Simulation summary

1. SrSmNiO4 [I4mm], double counting: following, bands: pbesol, kelvin: 600: PBEsol+DMFT at 600 K, paramagnetic, with an assumed rate for phonons ρ (paramagnetic, DMFT, T = 600 K) 212 micro-ohm cm, paramagnetic DMFT Seebeck coefficient at 600 K -21 μV/K
2. LaFeGe2O7 [P21/c]: r2SCAN+U volumetric mass density 5.26 g/cm^3, energy above the lowest-energy combination of other phases 3 meV/atom
3. zirconium dibromide [P6_3/mmc]: r2SCAN volumetric mass density 5.31 g/cm^3, energy above the lowest-energy combination of other phases -36 meV/atom, E_coh 4.29 eV atom⁻¹; vs experimental value: ZrBr2 (phase not stated): density 5 g/cm³
4. SmNiB4 [I4/mmm]: r2SCAN formation energy per atom -0.62 eV atom⁻¹
5. CuAl2-type Ta2Ni: r2SCAN formation energy per atom -0.25 eV atom⁻¹
6. HgBi2 [P-3m1]: r2SCAN+rVV10 a-axis plasma frequency 4.44 eV, ħω_p,b 4.44 eV, ω_p (E ∥ c) 5.19 eV, largest principal plasma frequency 5.19 eV
7. Mg4VO5 [P-3m1], temperature: 300: r2SCAN+U (remark: without scattering by spins) orientation-averaged κ_ph at 300 K with all elements monoisotopic (Boltzmann transport, r2SCAN with a Hubbard U correction) 27.49 W m⁻¹ K⁻¹
8. c-zirconium(IV) nitride, carriers: holes: a thermal average over PBEsol's bands (fitted to HSE06's, with spin-orbit coupling) valence-band conductivity effective mass based on HSE06 bands 0.814 m_e
9. NiAl2 [Fm-3m]: r2SCAN formation energy per atom -0.45 eV atom⁻¹
10. Nb4As3Se(21-30) slab [P-6m2]: r2SCAN surface energy per unit area 1.87 J/m2
11. Te7S2(2 0 1) slab [C2]: r2SCAN+rVV10 surface energy per unit area 0.24 J/m2
12. Sc3TiCo4 [Im-3m]: r2SCAN, quasi-harmonic to first order r²SCAN orientation-averaged coefficient of linear thermal expansion at 300 K 10.1 ppm/K, r²SCAN mean coefficient of linear thermal expansion (CLTE) between 300 and 1000 K 10.8 ppm/K, Grüneisen γ (300 K, r²SCAN) 1.29, r2SCAN thermal pressure coefficient at 300 K 3.34 MPa/K